Calculated properties

r²SCAN with semicore states predicts that an O atom (bonded to 1 In and 2 Ga at 1.88 to 2.10 Å) in amorphous InGaZnO4 of low density (5.24 g/cm³) (defect-free, quenched sample 5) (remark: such values missed their lab check; a learned potential made the glass) has a ¹⁷O quadrupolar coupling constant C_Q of 3.05 MHz.
RPBE on r²SCAN+rVV10 geometries gives one Rh atom on unsupported monolayer h-BN with a hole formed by removing one N and its three neighbours, its 6 rim atoms each bonded to one H (remark: not checked against measurements) a trans-sheet penetration energy barrier measured from the as-landed position of 0.61 eV and a penetration barrier through the sheet from the most stable site of 0.52 eV.